First-principles data

According to r2SCAN-D4//ωB97X-D3(BJ), the gas-phase dissociative electron attachment e⁻ + C2F4 → C2F3⁻ + F (parent molecule: tetrafluoroethylene) (remark: not checked against measurements) has a thermodynamic threshold energy at 0 K of 3.20 eV.